DFT results

* reaction Ir(hfac)(CO)2* → Ir(CO)2* + hfac* on Ir(211) precovered with 7.7 O per nm², 1.82 nm² cell, hfac: hexafluoroacetylacetonate: rev-vdW-DF2 length of the breaking Ir-O bond in the transition state 2.59 Å, magnitude of the imaginary frequency at the transition state in the rigid-slab approximation 61 cm^-1, Q_ads^TS (Bader, net) 0.00 e, change in forward activation energy on including zero-point energy -0.06 eV